Simulation summary

When an interstitial O defect in the near-interface region of a SiO<sub>2</sub>/4H-SiC(1-100) stack (4.7 Å into the amorphous SiO2 from interface 2, bonded to 1 O + 1 Si at charge 0, bonded to 2 Si at charge -2) is calculated with HISS (remark: one site in one model; the same calculation in HSE06 missed its lab check), the U_eff (q = -1) is 0.06 eV.
When interstitial H near the amorphous SiO<sub>2</sub>/β-Ga<sub>2</sub>O<sub>3</sub>(-201) interface (5.9 Å into the amorphous SiO2 from interface 2, bonded to 1 O at charge +1, bonded to 1 Si at charge -1) is calculated with DFT-HSE06 (remark: one site in one model; includes a wider rearrangement of the stack; not converged with the cell's size; its depth differs with its charge; this method missed its lab check), the U_eff (q = 0) is -3.38 eV.
We ran DFT-r2SCAN on interstitial O near the interface of amorphous Al2O3 on amorphous SiO2 (0.5 Å into the amorphous Al2O3 from interface 2, bonded to 1 O + 1 Si at charge +1, bonded to 1 Al + 1 Si at charge -2) (remark: one site in one model; the defect moves or rebonds away from this site; not converged with the cell's size; the same calculation in HSE06 missed its lab check) and found that its U_eff (q = 0) is 0.61 eV.
When interstitial Si near the interface of SiO2 on Si3N4 (6.6 Å into the amorphous Si3N4 from interface 2, bonded to 4 N at charge +4, bonded to 1 H + 2 N + 1 Si at charge -2) is calculated with DFT-r2SCAN (remark: one site in one model; includes a wider rearrangement of the stack; its rebonding leaves an atom further out short of a bond; the defect moves or rebonds away from this site; not converged with the cell's size; its depth differs with its charge; the same calculation in HSE06 missed its lab check), the U_eff (q = 0) is 1.57 eV.
We ran HISS on substitutional S on the O site near the interface of amorphous HfO<sub>2</sub> on monolayer MoS<sub>2</sub> (5.5 Å into the amorphous HfO2 from interface 2, at a site bonded to 3 Hf) (remark: one site in one model; not converged with the cell's size; its depth differs with its charge; the same calculation in HSE06 missed its lab check) and found that its U_eff (q = +3) is -1.24 eV, its U_eff (q = +2) is 1.75 eV and its U_eff (q = +1) is -1.36 eV.
We ran TASK on interstitial H near the amorphous Al<sub>2</sub>O<sub>3</sub>/β-Ga<sub>2</sub>O<sub>3</sub>(-201) interface (0.2 Å into the β-Ga2O3 from interface 1, bonded to 1 O at charge +1, bonded to 3 Al at charge -1) (remark: one site in one model; the same calculation in HSE06 missed its lab check) and found that its U_eff (q = 0) is -3.27 eV.
When an N vacancy near the interface of Si3N4 on the polar faces of GaN (1.4 Å into the GaN from interface 1, the Ga face, (0001), of GaN against Si3N4, at a site bonded to 4 Ga) is calculated with DFT-r2SCAN (remark: one site in one model; a lower state of another sort isn't counted; the same calculation in HSE06 missed its lab check), the U_eff (q = 0) is 0.26 eV.
When H_i in the interfacial region of GeO<sub>2</sub> on Ge(001) (0.3 Å into the amorphous GeO2 from interface 2, bonded to 1 O at charge +1, bonded to 1 Ge at charge -1) is calculated with DFT-r2SCAN (remark: one site in one model; its rebonding leaves an atom further out short of a bond; the same calculation in HSE06 missed its lab check), the U_eff (q = 0) is -1.07 eV.
When a gallium vacancy near the interface of SiO<sub>2</sub> with the (1-100) surface of GaN (6.3 Å into the GaN from interface 1, at a site bonded to 4 N) is calculated with DFT-HSE06 (remark: one site in one model; a broken-symmetry spin state; this method missed its lab check), the U_eff (q = 0) is 0.73 eV.
When interstitial Fe near the interface of SiO2 on Si(001) (model 2) (1.5 Å into the Si from interface 1, bonded to 4 O at charge +2, bonded to 6 Si at charge -2) is calculated with HISS (remark: one site in one model; includes a wider rearrangement of the stack; the defect moves or rebonds away from this site; a charge may be bound only by the small cell; its depth differs with its charge), the U_eff (q = +1) is 1.45 eV.
We ran HISS on near-interfacial V_O in an amorphous ZrO<sub>2</sub>/Al<sub>2</sub>O<sub>3</sub> bilayer, both layers amorphous (4.1 Å into the amorphous Al2O3 from interface 1, at a site bonded to 3 Al) (remark: one site in one model; a nearby site is lower; a lower state of another sort isn't counted; includes a wider rearrangement of the stack; not converged with the cell's size; a lower structure may be missing; the same calculation in HSE06 missed its lab check) and found that its U_eff (q = +1) is 0.13 eV.
We ran HISS on interstitial In near the interface of amorphous HfO2 on amorphous In3GaZn2O8 (0.5 Å into the amorphous HfO2 from interface 1, bonded to 5 O at charge +3, bonded to 5 O + 1 Zn at charge +1) (remark: one site in one model; includes a wider rearrangement of the stack; the defect moves or rebonds away from this site; not converged with the cell's size; the same calculation in HSE06 missed its lab check) and found that its U_eff (q = +2) is -1.97 eV.